Computed values

formula  space group  system  method  remark  oxygen-17 hyperfine interaction tensor eigenvalue closest to zero [MHz]  ¹⁷O principal hyperfine coupling constant (middle by magnitude) [MHz]  ¹⁷O A-tensor eigenvalue of largest magnitude [MHz]  core spin-polarisation contribution to A_iso(¹⁷O) [MHz]
corundum (Al2O3)  -  carbon–fluorine defect pair (C_O–F_O), charge 0, spin 1/2, about C1 symmetry, nucleus: O with 4 Al at 1.88 to 1.98 Å, 2.66 Å from the atom with the most spin  HSE06  -  -28.4  -28.4  -47.7  4.63
m-HfO2  -  tungsten–yttrium defect pair (W_Hf–Y_Hf), charge -1, spin 1, about C1 symmetry, nucleus: O with 2 Hf at 2.04 to 2.10 Å and 1 W at 2.07 Å, 2.07 Å from the atom with the most spin  HSE06  -  2.90  -3.18  7.57  2.22
baddeleyite (ZrO2)  -  fluorine–lanthanum defect pair (F_O–La_Zr), charge +1, spin 1/2, on the O site with 3 Zr at a mean 2.09 Å, about C1 symmetry, nucleus: O with 1 O at 2.10 Å and 4 Zr at 2.22 to 2.47 Å, 2.1 Å from the atom with the most spin  HSE06  a lower, rearranged state exists  1.72  2.63  -221  64.0
monoclinic Ga2O3  -  aluminum–calcium defect pair (Al_Ga–Ca_Ga), charge 0, spin 1/2, on the Ga site with 6 O at a mean 2.00 Å and the Ga site with 6 O at a mean 2.00 Å, about C1 symmetry, nucleus: O with 3 Ga at 1.84 to 1.96 Å, 2.89 Å from the atom with the most spin  HSE06  -  -0.49  -0.67  -21.3  5.62
HfZrO4  Pc  Ta on Hf's site next to a vacancy of O, polar orthorhombic phase, Hf and Zr in alternate (001) planes, charge -2, spin 1/2, on the O site with 1 Hf and 2 Zr at a mean 2.11 Å, about C1 symmetry, nucleus: O with 2 Zr at 2.08 to 2.20 Å, 1 Hf at 2.15 Å and 1 Ta at 2.38 Å, 2.38 Å from the atom with the most spin  HSE06  -  -3.31  -4.67  -12.8  1.45
wurtzite AlN  P63mc  O on N's site next to O on N's site, charge +1, spin 1/2, about Cs symmetry, nucleus: O with 4 Al at 1.87 to 2.00 Å, part of the defect, 2.0 Å from the atom with the most spin, mean of 2 alike  HSE06  this charge is never the stable one  -170  -171  -199  4.36
MgO  Fm-3m, no. 225  boron–scandium defect pair (B_Mg–Sc_Mg), charge -1, spin 1/2, about Cs symmetry, nucleus: O with 1 B at 1.37 Å and 5 Mg at 2.05 to 2.41 Å, 1.37 Å from the atom with the most spin  HSE06  -  3.68  6.12  -34.5  9.39
α-quartz GeO2  P3_121, no. 152  aluminum-on-germanium substitution, charge 0, spin 1/2, about C1 symmetry, nucleus: O with 1 Ge at 1.82 Å and 1 Al at 1.87 Å, with the most spin  HSE06  HSE06, which gave the structure, may spread the hole too far  73.2  75.7  -290  103
cubic Y2O3  Ia-3  Ge on Y's site next to interstitial H, charge +1, spin 1/2, on the Y site with 6 O at a mean 2.28 Å, about C1 symmetry, nucleus: O with 1 Ge at 1.82 Å and 3 Y at 2.32 to 2.47 Å, 1.82 Å from the atom with the most spin  HSE06  this charge is never the stable one  -27.6  -27.8  -69.5  10.8
low quartz (SiO2)  -  aluminum–tin defect pair (Al_Si–Sn_Si), charge 0, spin 1/2, about C1 symmetry, nucleus: O with 1 Al at 1.82 Å and 1 Sn at 1.98 Å, with the most spin  HSE06  HSE06, which gave the structure, may spread the hole too far  69.9  74.2  -268  97.0
HfSiO4  I4_1/amd, no. 141  lanthanum–titanium defect pair (La_Hf–Ti_Hf), charge +1, spin 1, about C1 symmetry, nucleus: O with 1 Si at 1.65 Å and 2 Hf at 2.15 to 2.30 Å, 2.23 Å from the atom with the most spin  HSE06  -  -0.60  -1.24  -76.9  21.3
bixbyite In2O3  Ia-3  Tc on In's site, charge +1, spin 3/2, on the In site with 6 O at a mean 2.18 Å, about S6 symmetry, nucleus: O with 1 Tc at 2.04 Å and 3 In at 2.19 to 2.27 Å, 2.04 Å from the atom with the most spin, mean of 6 alike  HSE06  -  -1.62  -2.74  3.97  1.26